DFT results

formula  symmetry  system  method  remark  activation energy for net-transport (non-tracer) diffusion of whole formula units along the a axis at 300 °C [eV]  log10 of the mass-transport (not tracer) diffusion coefficient of whole formula units in cm²/s at 100 °C along the a axis  log10 of the mass-transport (not tracer) diffusion coefficient of whole formula units in cm²/s at 300 °C along the a axis  log10 of the mass-transport (not tracer) diffusion coefficient of whole formula units in cm²/s at 400 °C along the a axis
HfSi  Pnma  0.2 at.% excess Hf  PBEsol + transition-state theory with r²SCAN vibrations  the same calculation in r2SCAN missed its lab check on diffusion in compounds; a lower path may exist  3.84  -54.0  -35.9  -30.9